Calculated properties

formula	symmetry	theory	ΔHf [eV per atom]
monoclinic Cs6Au2I3Br	C2, #5	PET-OMat-S (machine-learned potential)	-1.3